Calculated properties

Task: estimate the EV93 result for a neutral Pd vacancy in Pd2NiZn in P4/mmm (32-atom cell).
Answer: electronic density of states near the Fermi level (within about 0.4 eV) 0.936 states/eV per atom, spin polarization P close to the Fermi level -45.81 %, net spin magnetisation per cell 4.695 μ_B and largest local magnetic moment (spin contribution) 0.602 μ_B

Q: What does r²SCAN give for a neutral Fe antisite on the Mn site (Fe_Mn) in MnFeGa2 in P4/mmm (32-atom cell)?
A: The electronic density of states near the Fermi level (within about 0.4 eV) is 0.478 states/eV per atom, the spin polarization P close to the Fermi level is -17.78 %, the net spin magnetisation per cell is 45.37 μ_B and the largest local magnetic moment (spin contribution) is 3.414 μ_B.

Task: estimate the HISS result for Au substituting for Pd (Au_Pd) (next to 4 Pd and 8 Pt) in IrPt4Pd3 in C2/m (1 in 12).
Answer: electronic density of states near the Fermi level (within about 0.4 eV) 0.912 states/eV per atom

Q: What does r²SCAN+SOC give for I substituting for Se in Hf6FeSe2 in P31m (1 in 6)?
A: The electronic density of states near the Fermi level (within about 0.4 eV) is 0.627 states/eV per atom.

Q: What does HSE give for Nb substituting for Ta in TaIr in P4/mmm (6.25% Nb)?
A: The electronic density of states near the Fermi level (within about 0.4 eV) is 0.599 states/eV per atom.

Task: estimate the r²SCAN result for VMn3Te8 in R-3m.
Answer: electronic density of states near the Fermi level (within about 0.4 eV) 0.423 states/eV per atom, spin polarization P close to the Fermi level 58.00 % and largest local magnetic moment (spin contribution) 3.680 μ_B

Q: What does DFT-LDA give for Ag substituting for Mg in MgRh2In in Fm-3m (25% Ag)?
A: The electronic density of states near the Fermi level (within about 0.4 eV) is 0.561 states/eV per atom.

Q: What does GGA-PBEsol give for TiAgAl3 in R3m?
A: The electronic density of states near the Fermi level (within about 0.4 eV) is 0.573 states/eV per atom.

Task: estimate the GGA-PBEsol result for TiWAg3Al3 in Pmmm.
Answer: electronic density of states near the Fermi level (within about 0.4 eV) 0.686 states/eV per atom

Q: What does r²SCAN+rVV10 give for Cd substituting for Au (Cd_Au) in NbAu2 in P6/mmm (1 in 18)?
A: The electronic density of states near the Fermi level (within about 0.4 eV) is 0.411 states/eV per atom.

Task: estimate the optB86b-vdW result for CuPtSb in F-43m.
Answer: electronic density of states near the Fermi level (within about 0.4 eV) 0.491 states/eV per atom

Q: What does r²SCAN+rVV10 give for Ag substituting for Ru (Ag_Ru) in Ta2RuCo5 in Cmmm (1 in 4)?
A: The electronic density of states near the Fermi level (within about 0.4 eV) is 0.883 states/eV per atom.

Q: What does DFT-LDA give for alpha′-Ag3In in Pm-3m (remark: doubtful)?
A: The electronic density of states near the Fermi level (within about 0.4 eV) is 0.324 states/eV per atom.

Task: estimate the r²SCAN+rVV10 result for InSnSb in P3m1 (remark: doubtful).
Answer: electronic density of states near the Fermi level (within about 0.4 eV) 0.457 states/eV per atom

Task: estimate the GGA-PBEsol result for Al substituting for Sn (Al_Sn) (site 2 of 4) in La3Ru2Sn7 in P2/m (1 in 14).
Answer: electronic density of states near the Fermi level (within about 0.4 eV) 0.653 states/eV per atom

Task: estimate the r²SCAN+D3(BJ) result for a neutral Ge antisite on the Ga site (Ge_Ga) (site 3 of 3) in Sr2Zn3Ga4Ge in P-4m2 (30-atom cell).
Answer: electronic density of states near the Fermi level (within about 0.4 eV) 0.296 states/eV per atom

Q: What does GGA-PBEsol give for a neutral C monovacancy (V_C) (site 1 of 2) in Hf4C3S in P63/mmc (48-atom cell)?
A: The electronic density of states near the Fermi level (within about 0.4 eV) is 0.277 states/eV per atom.

Task: estimate the HISS result for a neutral Ir vacancy in YTiIr2Al in I-4m2 (25-atom cell).
Answer: electronic density of states near the Fermi level (within about 0.4 eV) 0.527 states/eV per atom

Q: What does HSE give for Ca2Ir3AuGe4 in P-4m2?
A: The electronic density of states near the Fermi level (within about 0.4 eV) is 0.455 states/eV per atom.

Q: What does GGA-PBEsol give for Ge substituting for As (Ge_As) in Ta4C2SbAs in P-6m2 (1 in 4)?
A: The electronic density of states near the Fermi level (within about 0.4 eV) is 0.374 states/eV per atom.

Q: What does r²SCAN-L give for LaAg2Al2 in I4/mmm?
A: The electronic density of states near the Fermi level (within about 0.4 eV) is 0.620 states/eV per atom.

Task: estimate the r²SCAN+SOC result for Au substituting for Cu (site 3 of 4) in NiCu3 in R-3m (4.17% Au) (remark: doubtful: differences from other cells or methods may come from unequal k-meshes, smearings or other settings).
Answer: electronic density of states near the Fermi level (within about 0.4 eV) 0.607 states/eV per atom

Q: What does r²SCAN give for P substituting for S (P_S) (site 1 of 4) in Hf3Zr2S8Te2 in P-3m1 (1 in 32)?
A: The electronic density of states near the Fermi level (within about 0.4 eV) is 0.148 states/eV per atom.

Q: What does GAM give for As substituting for Ge in β-MoGe2 in I4/mmm (1 in 18)?
A: The electronic density of states near the Fermi level (within about 0.4 eV) is 0.247 states/eV per atom.